First-principles data

According to DFT (LDA), Cs2K2H3Br (space group No. 47) has a mean clamped-ion dielectric constant of 3.042 and a n_avg (long-wavelength limit, mean over directions) of 1.744.
According to DFT (PBEsol), Zn2Cd3SeS4 (space group No. 8) (remark: doubtful) has a mean clamped-ion dielectric constant of 6.586 and a n_avg (long-wavelength limit, mean over directions) of 2.566.